Calculated properties

Compound; Space group; Case; Theory; Remark; Result
berlinite AlPO4; P3_121; -1% equibiaxial strain in (0001); DFT-LDA; doubtful; orientationally averaged effective hole mass (harmonic average) 3.805 mₑ
cubic SrTiO3; Pm-3m; uniaxial strain ∥ [111]: +3%; rSCAN; -; orientationally averaged effective hole mass (harmonic average) 1.219 mₑ
GaAlBN3; Cm; at 4 GPa; DFT-LDA; -; orientationally averaged effective hole mass (harmonic average) 0.835 mₑ
SnGeS4; P-3m1; +2.25% shear strain between [11-20] and [0001]; mBJ; doubtful; orientationally averaged effective hole mass (harmonic average) 1.038 mₑ
KCrAs2S7; C2; +1.6% biaxial strain in the (001) plane; GGA-PBEsol; doubtful; orientationally averaged effective hole mass (harmonic average) 2.937 mₑ
TiGe3O8; C2/m; in the SnGe3O8 lattice; rev-vdW-DF2; -; orientationally averaged effective hole mass (harmonic average) 1.585 mₑ
Li2TaNbO6; R-3; -; LAK; -; orientationally averaged effective hole mass (harmonic average) 1.706 mₑ
W4SSe7; P3m1; -; DFT-LDA; -; orientationally averaged effective hole mass (harmonic average) 0.908 mₑ
Ta2O5; Pmmn; +3% uniaxial strain along [001], other dimensions held; GGA-PBEsol; -; "orientationally averaged effective hole mass (harmonic average) 2.416 mₑ; ΔE vs. the undeformed cell 12.43 meV per atom; uniaxial tensile stress (negative in compression) 8.999 GPa"
InGa2Al2As5; Cm; -2% equibiaxial strain in (001); r2SCAN meta-GGA; -; "orientationally averaged effective hole mass (harmonic average) 0.192 mₑ; ΔE vs. the undeformed cell 8.217 meV per atom; avg. in-plane stress (+ = tension) -2.764 GPa"
Pb2Cd3S4Se; Imm2; in the Pb2Zn3S4Se lattice; GGA-PBE; -; orientationally averaged effective hole mass (harmonic average) 0.775 mₑ
GeO; Cmce; -; r2SCAN meta-GGA; -; orientationally averaged effective hole mass (harmonic average) 0.971 mₑ
Sr2HgB2O6; R-3m; -; LAK; doubtful; orientationally averaged effective hole mass (harmonic average) 1.356 mₑ
Mg2TiGeO6; R3; +1.2% equibiaxial strain in (0001); GGA-PBEsol; doubtful; orientationally averaged effective hole mass (harmonic average) 1.248 mₑ
WMoS4; -; 2D sheet, +0.75% in-plane biaxial strain; GLLB-SC; doubtful; orientationally averaged effective hole mass (harmonic average) 0.466 mₑ
Mg2Cd3ZnTe6; C222; uniaxial strain ∥ [100]: +0.5%; r2SCAN meta-GGA; -; "orientationally averaged effective hole mass (harmonic average) 0.323 mₑ; ΔE vs. the undeformed cell 0.063 meV per atom; uniaxial tensile stress (negative in compression) 0.138 GPa"
InGaAl2Se6; Cm; -; GGA-PBEsol; doubtful; orientationally averaged effective hole mass (harmonic average) 0.795 mₑ
GdScO3; P3m1; -; rSCAN; -; "orientationally averaged effective hole mass (harmonic average) 0.982 mₑ; largest local magnetic moment (spin contribution) 6.747 μB"
Ga7AlSb3As5; Cm; -; r2SCAN meta-GGA; doubtful: the gap is so narrow that the bands may be inverted; orientationally averaged effective hole mass (harmonic average) 0.098 mₑ
AlSe; C2/m; -; optB88-vdW; -; orientationally averaged effective hole mass (harmonic average) 0.444 mₑ
rhombohedral Al4C3; R-3m; -; PW91; -; orientationally averaged effective hole mass (harmonic average) 0.724 mₑ
cubic SrHfO3; Pm-3m; -; GGA-PBEsol; doubtful; orientationally averaged effective hole mass (harmonic average) 1.223 mₑ
Na2La2Si3O10; I4/mmm; -; GGA-PBEsol; -; "orientationally averaged effective hole mass (harmonic average) 1.287 mₑ; isotropic shear modulus μ (Hill approximation) 89.95 GPa; E_VRH 226.4 GPa; single-crystal elastic constant C11 294.5 GPa; single-crystal elastic constant C12 140.0 GPa"
InGa3P2As2; Pmm2; -0.5% equibiaxial strain in (001); BLYP; -; orientationally averaged effective hole mass (harmonic average) 0.122 mₑ
GeSi2O6; C2; -; GGA-PBE; doubtful; orientationally averaged effective hole mass (harmonic average) 3.448 mₑ
K4MoCO6; C2; -; r2SCAN meta-GGA; doubtful; orientationally averaged effective hole mass (harmonic average) 3.284 mₑ
Hf3TiS8; P2/m; -; LDA+U; -; orientationally averaged effective hole mass (harmonic average) 0.567 mₑ
ScInSi2O7; C2; -1% equibiaxial strain in (010); GGA-PBE; -; orientationally averaged effective hole mass (harmonic average) 2.339 mₑ
GaAl3N4; Cm; -; GGA-PBEsol; -; orientationally averaged effective hole mass (harmonic average) 0.658 mₑ
GeSn3O8; P312; -; SCAN; -; orientationally averaged effective hole mass (harmonic average) 4.288 mₑ
HfTiO4; Pc; in the HfZrO4 lattice; mBJ; -; orientationally averaged effective hole mass (harmonic average) 2.411 mₑ
4H-GeC; -; -; GFN1-xTB (tight binding); -; orientationally averaged effective hole mass (harmonic average) 0.569 mₑ